Calculated properties

La4Sn2P (space group C2/m, No. 12) / r2SCAN meta-GGA / bulk modulus: 51 GPa
AgZr2TeO8 (space group C2/m, No. 12) / r2SCAN meta-GGA / bulk modulus: 190 GPa
Cr3P (space group Pm-3n, No. 223) / r2SCAN meta-GGA / bulk modulus: 222 GPa
C10H8F2O2 (space group P-1, No. 2) / r2SCAN+rVV10 / bulk modulus: 15 GPa
Mn2Ga2Si (space group P-3m1, No. 164) / r2SCAN meta-GGA / bulk modulus: 113 GPa
NdIr2Si2 (space group I4/mmm, No. 139) / r2SCAN meta-GGA / bulk modulus: 171 GPa
ScCr2VO6 (space group R3, No. 146) / r2SCAN+U / bulk modulus: 217 GPa
InCrSe3 (space group Cmc21, No. 36) / r2SCAN+rVV10 / bulk modulus: 40 GPa
GaZr2(PO4)3 (space group R-3c, No. 167) / r2SCAN meta-GGA / bulk modulus: 120 GPa
MgAu2F8 (space group P21/c) / r2SCAN meta-GGA / bulk modulus: 24 GPa
La2O(CN2)2 (space group C2/c) / r2SCAN meta-GGA / bulk modulus: 99 GPa
Y6Sb5S (space group C2/m, No. 12) / r2SCAN+rVV10 / bulk modulus: 69 GPa